Calculated properties

- Ge3Si in P3m1, -2.25% biaxial strain in the (0001) plane: GFN1-xTB (tight binding) calculated bandgap energy 0.0 eV
- Lu2YLaO6 in #123: DFT-PBEsol (remark: doubtful) formation energy -3.0 eV atom⁻¹
- VTa3O10 in #38, +2.25% biaxial strain parallel to (100), zero out-of-plane strain: DFT-PBE ⟨dNN⟩ 1.838 Å, shortest V nearest-neighbour distance 1.735 Å, maximum first-shell bond length around vanadium 2.009 Å
- VGaC2 in #186: DFT-PBEsol (remark: without LO-TO splitting) top zone-centre optical mode 829 cm^-1
- S in P3121: r²SCAN+D3(BJ) lowest zone-center optical phonon frequency (negative if imaginary) 122.8 cm^-1
- ordered In0.5Ga0.5Bi in #115: revPBE (remark: doubtful) electronic density of states near the Fermi level (within about 0.2 eV) 0.098 states/eV per atom
- ordered NbS0.5Se1.5 in #156: GFN1-xTB (tight binding) electronic density of states near the Fermi level (within about 0.2 eV) 1.506 states/eV per atom
- InAlSn4As2 in P-6m2: SevenNet-0 (machine-learned potential) C44 19.38 GPa
- NbYMn2O6 in #9: DFT-r2SCAN net spin moment 1.0 μ_B/atom
- TiZrPb2O6 in #99, +0.8% uniaxial strain parallel to [100]: DFT-PBEsol length of lattice vector c 4.243 Å, ρ 7.951 g/cc, ⟨dNN⟩ 2.041 Å, shortest Ti nearest-neighbour distance 1.759 Å, maximum first-shell bond length around titanium 1.968 Å, average strain perpendicular to the loading direction -0.297 %
- Co3Ir in #187, (0001) in-plane biaxial strain of +2%: DFT-PBEsol cell volume per atom 12 A^3/atom
- ordered Mg0.4Zn0.6O in #8, +1.5% uniaxial strain parallel to [100]: DFT (LDA) cell volume per atom 12 A^3/atom